Task: estimate the r2SCANh result for Rb32AcTi7O31F [P1].
Answer: calculated band gap 3.45 eV

Q: What does r2SCAN+rVV10 give for MgBeC [P4/nmm]?
A: The calculated band gap is 1.76 eV.